Simulation summary

* hexagonal TiB2 in P6/mmm, AlB2-type structure, in shear on (0001) along [2-1-10], other stresses relaxed: r²SCAN bond distance r_Ti–B (bond with the largest elongation, shear strain 38.5%) 2.959 angstrom